formula	symmetry	system	theory	remark	result
PdPbF6	R-3, #148	-	r²SCAN	-	mh* (harmonic average over directions) 2.661 m0
CaP2N4	Cc, #9	-	GGA-PBEsol	-	mh* (harmonic average over directions) 1.243 m0; modulus of rigidity (Hill average) 65.80 GPa; E_Hill 165.4 GPa; Poisson's ratio from the Hill-averaged bulk and shear moduli 0.257; longitudinal wave velocity of the polycrystalline aggregate 7.885 km/s; S-wave velocity of the polycrystalline material 4.509 km/s
LiLa2AuO2Te2	P-4m2, #115	-	WC	-	mh* (harmonic average over directions) 0.369 m0
ordered Mo0.5W0.5Te2	P-6m2, #187	1 + 1 superlattice	r2SCAN+rVV10	doubtful	mh* (harmonic average over directions) 1.292 m0
Na3TaS2Se2	Fmm2, #42	-	r²SCAN	-	mh* (harmonic average over directions) 0.763 m0
SnGe2SiO8	C2/m, #12	-	LDA	-	mh* (harmonic average over directions) 1.339 m0
Fr2ScInI6	Fm-3m	-	r2SCAN+D3(BJ)-ATM	-	mh* (harmonic average over directions) 0.499 m0
LiHfPdAl	F-43m, #216	-	vdW-DF-cx	-	mh* (harmonic average over directions) 0.664 m0; modulus of rigidity (Hill average) 71.54 GPa; E_Hill 180.1 GPa; second-order elastic constant C11 178.5 GPa; second-order elastic constant C12 97.51 GPa
Mg6SeS5	P-62m, #189	-	r2SCAN+D4	-	mh* (harmonic average over directions) 0.592 m0; highest Gamma-point phonon wavenumber of the calculated cell 414.1 1/cm; formation energy referenced to the P63/mmc phases of MgSe and MgS 7.026 meV/atom
AgCdCl3	C2/m, #12	-	r²SCAN	doubtful	mh* (harmonic average over directions) 2.269 m0
ordered In0.5Ga0.5Se	P21/m, #11	-	HLE16	-	mh* (harmonic average over directions) 0.876 m0
Pb3Sn2Se2Te3	R3m, #160	-	BLYP	doubtful	mh* (harmonic average over directions) 0.107 m0
CsInTe	P3m1	-	GGA-PBEsol	-	mh* (harmonic average over directions) 0.567 m0; modulus of rigidity (Hill average) 6.68 GPa; E_Hill 17.60 GPa; second-order elastic constant C11 24.59 GPa; second-order elastic constant C12 8.45 GPa; second-order elastic constant C13 13.82 GPa
Al4S4TeSe	Cm, #8	-	r²SCAN	-	mh* (harmonic average over directions) 0.397 m0
ordered Sr0.75Ca0.25Br2	I4/mmm, #139	-	GGA-PBEsol	doubtful	mh* (harmonic average over directions) 0.759 m0
Cd3PbSTe3	P3m1, #156	-	BEEF-vdW	-	mh* (harmonic average over directions) 0.372 m0
Sr2Sc2O5	C2/m	-	r²SCAN	-	mh* (harmonic average over directions) 1.457 m0
LaGaTe2	Pmc21, #26	-	HISS	-	mh* (harmonic average over directions) 0.327 m0; modulus of rigidity (Hill average) 34.83 GPa; E_Hill 85.81 GPa; highest Gamma-point phonon wavenumber of the calculated cell 194.8 1/cm; Poisson's ratio from the Hill-averaged bulk and shear moduli 0.232; longitudinal wave velocity of the polycrystalline aggregate 3.901 km/s
Cd2HgZnS4	R3m, #160	-	LAK	-	mh* (harmonic average over directions) 0.402 m0
K2YO6I	Fm-3m, #225	-	LDA	doubtful	mh* (harmonic average over directions) 1.673 m0
Al2CS	I-42d, #122	-	LDA	doubtful	mh* (harmonic average over directions) 0.498 m0
Bi4Se3O4	Amm2	-	WC	doubtful	mh* (harmonic average over directions) 0.413 m0
CaTi2O5	C2, #5	-	r2SCAN+rVV10	doubtful	mh* (harmonic average over directions) 4.872 m0
LiClF2	P63/mmc, #194	-	GAM	-	mh* (harmonic average over directions) 1.679 m0
LiBaAs	P63/mmc, #194	-	rMGGAC	-	mh* (harmonic average over directions) 0.369 m0
SrGeN2	I-42d	-	GLLB-SC	-	mh* (harmonic average over directions) 1.082 m0
Cd3AsBr3	Pm, #6	-	r²SCAN	-	mh* (harmonic average over directions) 0.288 m0
Bi2TlO4F	C2/m	-	r²SCAN	doubtful	mh* (harmonic average over directions) 2.020 m0
MgZn2S2Se	I-4m2, #119	-	WC	-	mh* (harmonic average over directions) 0.401 m0
KLaGe2O6	Imm2, #44	-	GGA-PBEsol	doubtful	mh* (harmonic average over directions) 1.205 m0
Tl2HSBr	P4mm, #99	-	r2SCAN+SOC	-	mh* (harmonic average over directions) 0.384 m0
CsF3	R-3m, #166	-	GGA-PBEsol	doubtful	mh* (harmonic average over directions) 8.273 m0